DFT results

Within OFR2, Ta-site Pb (site 1 of 2) in rhombohedral C3HfMoTa2 [R3m] (1/8 substitution) is found to have a density of states within about 0.4 eV of the Fermi level of 0.256 states/eV per atom. Within PET-OMat-S (machine-learned potential), Ta-site Bi in cubic O6RuSr2Ta [Fm-3m] (1/4 substitution) is found to have a substitution energy of 8.2 eV. Within LAK, a neutral In-on-Au antisite in AuInSn [F-43m] (24-atom cell, from the pure elements) (remark: doubtful: it includes the strain energy of another functional's geometry) is found to have a formation energy of 1.5 eV. cubic AuBa2P(110) surface [Fm-3m] (thickness t = 13.8 Å) was studied in MS1, where its electron affinity equals 2.2 eV.